Calculated properties

| compound | space group | theory | magnetic moment [μB per atom] |
|---|---|---|---|
| KPt3Al2 | P6/mmm | r²SCAN | 0.00 |